Simulation summary

CuO2Sr (#63), Gd replacing Sr, sublattice concentration 1/8 by r2SCAN meta-GGA → density of states N(E) averaged over approximately E_F ± 0.4 eV 0.227 states/eV per atom, spin polarisation near the Fermi level -3.26 %, total magnetic moment per cell 6.96 Bohr magnetons, max. atomic spin moment m_s 6.755 Bohr magnetons
Sc8InS4 (I4/m) by DFT (PBEsol) → density of states N(E) averaged over approximately E_F ± 0.4 eV 0.664 states/eV per atom
Al16Ir7Ti6 (#225), Hg replacing Al (13-fold site), sublattice concentration 1/16 by r2SCAN meta-GGA → density of states N(E) averaged over approximately E_F ± 0.4 eV 0.544 states/eV per atom
AsSe3Y4 (#221), Gd replacing Y (next to 2 As and 4 Se), sublattice concentration 1/16 by r2SCAN meta-GGA → density of states N(E) averaged over approximately E_F ± 0.4 eV 0.433 states/eV per atom, spin polarisation near the Fermi level -2.89 %, total magnetic moment per cell 7.056 Bohr magnetons, max. atomic spin moment m_s 6.798 Bohr magnetons